DFT results

We ran Boltzmann equation in r2SCAN on Sc<sub>2</sub>GeTe<sub>4</sub> (C2/m) (temperature: 300, grain: 50) and found that its direction-averaged lattice contribution to the thermal conductivity at 300 K from Boltzmann transport theory at the r2SCAN level is 0.95 W m-1 K-1, its smallest principal value of the lattice thermal conductivity tensor at 300 K from the Boltzmann transport equation with r²SCAN is 0.68 W m-1 K-1, its κ<sub>ph</sub> anisotropy ratio (max/min, 300 K, r2SCAN-BTE) is 1.89, its average phonon broadening relative to mode frequency at 300 K from the BTE with the r2SCAN functional is 7.54 %, its coherence fraction κ<sub>C</sub>/(κ<sub>P</sub> + κ<sub>C</sub>) at 300 K from r2SCAN BTE calculations is 21.54 % and its direction-averaged κ<sub>L</sub> (r2SCAN, 300 K, 50 nm grains) is 0.8 W m-1 K-1.
When spinel Fe<sub>2</sub>ZnO<sub>4</sub> (temperature: 300) is calculated with Boltzmann equation in r2SCAN (remark: without scattering by spins), the direction-averaged lattice contribution to the thermal conductivity at 300 K from Boltzmann transport theory at the r2SCAN level is 15.03 W m-1 K-1, the smallest principal value of the lattice thermal conductivity tensor at 300 K from the Boltzmann transport equation with r²SCAN is 15.03 W m-1 K-1 and the κ<sub>ph</sub> anisotropy ratio (max/min, 300 K, r2SCAN-BTE) is 1.00. Measurements on it find a thermal conductivity of 6.28 W/(m K) (normal spinel, 298 K, approximate value).
We ran Boltzmann equation in r2SCAN on Cu2AlBS4 (I-4) and found that its direction-averaged lattice contribution to the thermal conductivity at 300 K from Boltzmann transport theory at the r2SCAN level is 7.07 W m-1 K-1, its smallest principal value of the lattice thermal conductivity tensor at 300 K from the Boltzmann transport equation with r²SCAN is 6.60 W m-1 K-1, its κ<sub>ph</sub> anisotropy ratio (max/min, 300 K, r2SCAN-BTE) is 1.21, its average phonon broadening relative to mode frequency at 300 K from the BTE with the r2SCAN functional is 2.02 % and its coherence fraction κ<sub>C</sub>/(κ<sub>P</sub> + κ<sub>C</sub>) at 300 K from r2SCAN BTE calculations is 2.05 %.
When In<sub>5</sub>NaS<sub>8</sub> (R-3m) (temperature: 300, grain: 50) is calculated with Boltzmann equation in r2SCAN+rVV10, the direction-averaged lattice contribution to the thermal conductivity at 300 K from Boltzmann transport theory at the r2SCAN level is 4.92 W m-1 K-1, the smallest principal value of the lattice thermal conductivity tensor at 300 K from the Boltzmann transport equation with r²SCAN is 4.90 W m-1 K-1, the κ<sub>ph</sub> anisotropy ratio (max/min, 300 K, r2SCAN-BTE) is 1.01, the average phonon broadening relative to mode frequency at 300 K from the BTE with the r2SCAN functional is 2.59 %, the coherence fraction κ<sub>C</sub>/(κ<sub>P</sub> + κ<sub>C</sub>) at 300 K from r2SCAN BTE calculations is 5.49 % and the r²SCAN+rVV10 κ<sub>l</sub>,avg at T = 300 K and grain size d = 50 nm is 2.1 W m-1 K-1.
We ran Boltzmann equation in r2SCAN on Zn<sub>2</sub>HgTe<sub>3</sub> (Imm2) (temperature: 300) and found that its direction-averaged lattice contribution to the thermal conductivity at 300 K from Boltzmann transport theory at the r2SCAN level is 2.19 W m-1 K-1, its smallest principal value of the lattice thermal conductivity tensor at 300 K from the Boltzmann transport equation with r²SCAN is 1.92 W m-1 K-1, its κ<sub>ph</sub> anisotropy ratio (max/min, 300 K, r2SCAN-BTE) is 1.38 and its mean phonon Γ/ω (r2SCAN, 300 K) is 2.3 %.
When HfScSbO<sub>6</sub> (P312) (temperature: 300, grain: 20) is calculated with Boltzmann equation in r2SCAN, the direction-averaged lattice contribution to the thermal conductivity at 300 K from Boltzmann transport theory at the r2SCAN level is 7.15 W m-1 K-1, the smallest principal value of the lattice thermal conductivity tensor at 300 K from the Boltzmann transport equation with r²SCAN is 6.55 W m-1 K-1, the κ<sub>ph</sub> anisotropy ratio (max/min, 300 K, r2SCAN-BTE) is 1.14, the average phonon broadening relative to mode frequency at 300 K from the BTE with the r2SCAN functional is 1.54 %, the coherence fraction κ<sub>C</sub>/(κ<sub>P</sub> + κ<sub>C</sub>) at 300 K from r2SCAN BTE calculations is 3.56 % and the direction-averaged κ<sub>L</sub> (r2SCAN, 300 K, 20 nm grains) is 2.99 W m-1 K-1.
We ran Boltzmann equation in r2SCAN on chalcopyrite MgSiAs<sub>2</sub> and found that its direction-averaged lattice contribution to the thermal conductivity at 300 K from Boltzmann transport theory at the r2SCAN level is 21.06 W m-1 K-1, its smallest principal value of the lattice thermal conductivity tensor at 300 K from the Boltzmann transport equation with r²SCAN is 20.92 W m-1 K-1, its κ<sub>ph</sub> anisotropy ratio (max/min, 300 K, r2SCAN-BTE) is 1.02, its average phonon broadening relative to mode frequency at 300 K from the BTE with the r2SCAN functional is 0.53 % and its coherence fraction κ<sub>C</sub>/(κ<sub>P</sub> + κ<sub>C</sub>) at 300 K from r2SCAN BTE calculations is 0.61 %.
When HfMgLi<sub>2</sub>S<sub>4</sub> (C2/m) (temperature: 300) is calculated with Boltzmann equation in r2SCAN+rVV10, the direction-averaged lattice contribution to the thermal conductivity at 300 K from Boltzmann transport theory at the r2SCAN level is 2.87 W m-1 K-1, the smallest principal value of the lattice thermal conductivity tensor at 300 K from the Boltzmann transport equation with r²SCAN is 1.35 W m-1 K-1, the κ<sub>ph</sub> anisotropy ratio (max/min, 300 K, r2SCAN-BTE) is 3.68, the average phonon broadening relative to mode frequency at 300 K from the BTE with the r2SCAN functional is 4.20 % and the coherence fraction κ<sub>C</sub>/(κ<sub>P</sub> + κ<sub>C</sub>) at 300 K from r2SCAN BTE calculations is 11.00 %.
We ran Boltzmann equation in r2SCAN on AgMg2InSe4 (Pmn21) (temperature: 300) and found that its direction-averaged lattice contribution to the thermal conductivity at 300 K from Boltzmann transport theory at the r2SCAN level is 1.95 W m-1 K-1, its smallest principal value of the lattice thermal conductivity tensor at 300 K from the Boltzmann transport equation with r²SCAN is 1.69 W m-1 K-1, its κ<sub>ph</sub> anisotropy ratio (max/min, 300 K, r2SCAN-BTE) is 1.27, its mean phonon Γ/ω (r2SCAN, 300 K) is 2.0 % and its wave-like tunneling fraction of the lattice thermal conductivity at 300 K calculated with r2SCAN is 5.19 %.
We ran Boltzmann equation in r2SCAN on YLa<sub>3</sub>O<sub>6</sub> (Ia-3) (temperature: 300, grain: 20) and found that its direction-averaged lattice contribution to the thermal conductivity at 300 K from Boltzmann transport theory at the r2SCAN level is 6.47 W m-1 K-1, its smallest principal value of the lattice thermal conductivity tensor at 300 K from the Boltzmann transport equation with r²SCAN is 6.47 W m-1 K-1, its κ<sub>ph</sub> anisotropy ratio (max/min, 300 K, r2SCAN-BTE) is 1.00, its average phonon broadening relative to mode frequency at 300 K from the BTE with the r2SCAN functional is 2.12 %, its coherence fraction κ<sub>C</sub>/(κ<sub>P</sub> + κ<sub>C</sub>) at 300 K from r2SCAN BTE calculations is 9.24 % and its direction-averaged κ<sub>L</sub> (r2SCAN, 300 K, 20 nm grains) is 2.17 W m-1 K-1.
We ran Boltzmann equation in r2SCAN+rVV10 on CdIn2SnP4 (I-42m) (temperature: 300) and found that its direction-averaged lattice contribution to the thermal conductivity at 300 K from Boltzmann transport theory at the r2SCAN level is 26.33 W m-1 K-1, its smallest principal value of the lattice thermal conductivity tensor at 300 K from the Boltzmann transport equation with r²SCAN is 25.98 W m-1 K-1, its κ<sub>ph</sub> anisotropy ratio (max/min, 300 K, r2SCAN-BTE) is 1.02, its average phonon broadening relative to mode frequency at 300 K from the BTE with the r2SCAN functional is 0.37 % and its coherence fraction κ<sub>C</sub>/(κ<sub>P</sub> + κ<sub>C</sub>) at 300 K from r2SCAN BTE calculations is 0.32 %.
We ran Boltzmann equation in r2SCAN on Al<sub>2</sub>Ti<sub>5</sub>CN<sub>2</sub> (R3m) (temperature: 300, grain: 20) (remark: without scattering by electrons; metallic, and in good metals electrons carry most of the heat; the lattice part leaves out scattering by electrons, so may be too high) and found that its direction-averaged lattice contribution to the thermal conductivity at 300 K from Boltzmann transport theory at the r2SCAN level is 30.74 W m-1 K-1, its smallest principal value of the lattice thermal conductivity tensor at 300 K from the Boltzmann transport equation with r²SCAN is 14.96 W m-1 K-1, its κ<sub>ph</sub> anisotropy ratio (max/min, 300 K, r2SCAN-BTE) is 2.58 and its direction-averaged κ<sub>L</sub> (r2SCAN, 300 K, 20 nm grains) is 9.91 W m-1 K-1.
When Zn<sub>2</sub>GeS<sub>4</sub> (I-42m) (temperature: 300) is calculated with Boltzmann equation in r2SCAN, the direction-averaged lattice contribution to the thermal conductivity at 300 K from Boltzmann transport theory at the r2SCAN level is 12.53 W m-1 K-1, the minimum over directions of the r2SCAN lattice thermal conductivity (LTC) at 300 K is 10.4 W m-1 K-1, the κ<sub>ph</sub> anisotropy ratio (max/min, 300 K, r2SCAN-BTE) is 1.61, the average phonon broadening relative to mode frequency at 300 K from the BTE with the r2SCAN functional is 1.36 % and the coherence fraction κ<sub>C</sub>/(κ<sub>P</sub> + κ<sub>C</sub>) at 300 K from r2SCAN BTE calculations is 0.65 %.
When α-FeF<sub>3</sub> (temperature: 300, grain: 20) is calculated with Boltzmann equation in r2SCAN (remark: without scattering by spins), the direction-averaged lattice contribution to the thermal conductivity at 300 K from Boltzmann transport theory at the r2SCAN level is 5.71 W m-1 K-1, the smallest principal value of the lattice thermal conductivity tensor at 300 K from the Boltzmann transport equation with r²SCAN is 4.96 W m-1 K-1, the κ<sub>ph</sub> anisotropy ratio (max/min, 300 K, r2SCAN-BTE) is 1.45 and the average lattice thermal conductivity at 300 K for a grain size of 20 nm (BTE, r2SCAN) is 3.75 W m-1 K-1.
We ran Boltzmann equation in r2SCAN on Cd4TeSeS2 (I-4) (temperature: 300) and found that its direction-averaged lattice contribution to the thermal conductivity at 300 K from Boltzmann transport theory at the r2SCAN level is 4.95 W m-1 K-1, its smallest principal value of the lattice thermal conductivity tensor at 300 K from the Boltzmann transport equation with r²SCAN is 4.80 W m-1 K-1, its κ<sub>ph</sub> anisotropy ratio (max/min, 300 K, r2SCAN-BTE) is 1.05, its mean phonon Γ/ω (r2SCAN, 300 K) is 1.9 % and its coherence fraction κ<sub>C</sub>/(κ<sub>P</sub> + κ<sub>C</sub>) at 300 K from r2SCAN BTE calculations is 1.72 %.
We ran Boltzmann equation in r2SCAN on ZrLu<sub>2</sub>O<sub>5</sub> (C2/c) (temperature: 300) and found that its direction-averaged lattice contribution to the thermal conductivity at 300 K from Boltzmann transport theory at the r2SCAN level is 5.67 W m-1 K-1, its smallest principal value of the lattice thermal conductivity tensor at 300 K from the Boltzmann transport equation with r²SCAN is 5.36 W m-1 K-1, its κ<sub>ph</sub> anisotropy ratio (max/min, 300 K, r2SCAN-BTE) is 1.12, its mean phonon Γ/ω (r2SCAN, 300 K) is 2.1 % and its coherence fraction κ<sub>C</sub>/(κ<sub>P</sub> + κ<sub>C</sub>) at 300 K from r2SCAN BTE calculations is 6.32 %.
We ran Boltzmann equation in r2SCAN on Cd2ScSbO6 (P21/c) (temperature: 300) and found that its direction-averaged lattice contribution to the thermal conductivity at 300 K from Boltzmann transport theory at the r2SCAN level is 3.96 W m-1 K-1, its minimum over directions of the r2SCAN lattice thermal conductivity (LTC) at 300 K is 3.74 W m-1 K-1, its κ<sub>ph</sub> anisotropy ratio (max/min, 300 K, r2SCAN-BTE) is 1.17, its average phonon broadening relative to mode frequency at 300 K from the BTE with the r2SCAN functional is 2.88 % and its coherence fraction κ<sub>C</sub>/(κ<sub>P</sub> + κ<sub>C</sub>) at 300 K from r2SCAN BTE calculations is 11.20 %.
We ran Boltzmann equation in r2SCAN+rVV10 on In<sub>5</sub>CuS<sub>8</sub> (C2) (temperature: 300) and found that its direction-averaged lattice contribution to the thermal conductivity at 300 K from Boltzmann transport theory at the r2SCAN level is 4.35 W m-1 K-1, its smallest principal value of the lattice thermal conductivity tensor at 300 K from the Boltzmann transport equation with r²SCAN is 3.98 W m-1 K-1, its κ<sub>ph</sub> anisotropy ratio (max/min, 300 K, r2SCAN-BTE) is 1.23, its average frequency-normalised phonon broadening at 300 K from r2SCAN including dispersion interactions is 1.5 % and its wave-like tunneling fraction of the lattice thermal conductivity at 300 K from r2SCAN with van der Waals corrections is 2.39 %.
We ran Boltzmann equation in r2SCAN on Al<sub>3</sub>GaN<sub>4</sub> (Pmn2<sub>1</sub>) (temperature: 300) and found that its direction-averaged lattice contribution to the thermal conductivity at 300 K from Boltzmann transport theory at the r2SCAN level is 119.69 W m-1 K-1, its smallest principal value of the lattice thermal conductivity tensor at 300 K from the Boltzmann transport equation with r²SCAN is 109.26 W m-1 K-1, its κ<sub>ph</sub> anisotropy ratio (max/min, 300 K, r2SCAN-BTE) is 1.16, its mean phonon Γ/ω (r2SCAN, 300 K) is 0.3 % and its coherence fraction κ<sub>C</sub>/(κ<sub>P</sub> + κ<sub>C</sub>) at 300 K from r2SCAN BTE calculations is 0.00 %.
When SnGd<sub>2</sub>I<sub>2</sub> (R-3m) (temperature: 300) is calculated with Boltzmann equation in r2SCAN+rVV10 (remark: without scattering by spins), the direction-averaged lattice contribution to the thermal conductivity at 300 K from Boltzmann transport theory at the r2SCAN level is 3.53 W m-1 K-1, the smallest principal value of the lattice thermal conductivity tensor at 300 K from the Boltzmann transport equation with r²SCAN is 0.80 W m-1 K-1 and the r2SCAN+rVV10 anisotropy ratio (max/min) of the lattice thermal conductivity at 300 K is 6.17.
We ran Boltzmann equation in r2SCAN+rVV10 on Mg<sub>5</sub>Te<sub>4</sub>S (I-4) (temperature: 300) and found that its direction-averaged lattice contribution to the thermal conductivity at 300 K from Boltzmann transport theory at the r2SCAN level is 7.72 W m-1 K-1, its smallest principal value of the lattice thermal conductivity tensor at 300 K from the Boltzmann transport equation with r²SCAN is 7.05 W m-1 K-1, its κ<sub>ph</sub> anisotropy ratio (max/min, 300 K, r2SCAN-BTE) is 1.14, its average phonon broadening relative to mode frequency at 300 K from the BTE with the r2SCAN functional is 0.89 % and its coherence fraction κ<sub>C</sub>/(κ<sub>P</sub> + κ<sub>C</sub>) at 300 K from r2SCAN BTE calculations is 0.95 %.
We ran Boltzmann equation in r2SCAN on NbCrBa<sub>2</sub>O<sub>6</sub> (R-3m) (temperature: 300) (remark: without scattering by spins) and found that its direction-averaged lattice contribution to the thermal conductivity at 300 K from Boltzmann transport theory at the r2SCAN level is 3.82 W m-1 K-1, its minimum over directions of the r2SCAN lattice thermal conductivity (LTC) at 300 K is 3.75 W m-1 K-1 and its ratio of the largest to the smallest principal lattice thermal conductivity at 300 K calculated with r2SCAN is 1.06.
We ran Boltzmann equation in r2SCAN on alpha-Na<sub>2</sub>Si<sub>2</sub>O<sub>5</sub> (temperature: 300) and found that its direction-averaged lattice contribution to the thermal conductivity at 300 K from Boltzmann transport theory at the r2SCAN level is 2.71 W m-1 K-1, its minimum over directions of the r2SCAN lattice thermal conductivity (LTC) at 300 K is 2.52 W m-1 K-1, its ratio of the largest to the smallest principal lattice thermal conductivity at 300 K calculated with r2SCAN is 1.19, its mean phonon Γ/ω (r2SCAN, 300 K) is 4.3 % and its coherence fraction κ<sub>C</sub>/(κ<sub>P</sub> + κ<sub>C</sub>) at 300 K from r2SCAN BTE calculations is 24.10 %.
We ran Boltzmann equation in r2SCAN+rVV10 on In4Se3S (Cm) (temperature: 300) and found that its direction-averaged lattice contribution to the thermal conductivity at 300 K from Boltzmann transport theory at the r2SCAN level is 7.08 W m-1 K-1, its smallest principal value of the lattice thermal conductivity tensor at 300 K from the Boltzmann transport equation with r²SCAN is 1.47 W m-1 K-1, its κ<sub>ph</sub> anisotropy ratio (max/min, 300 K, r2SCAN-BTE) is 7.14, its average phonon broadening relative to mode frequency at 300 K from the BTE with the r2SCAN functional is 0.88 % and its coherence fraction κ<sub>C</sub>/(κ<sub>P</sub> + κ<sub>C</sub>) at 300 K from r2SCAN BTE calculations is 0.65 %.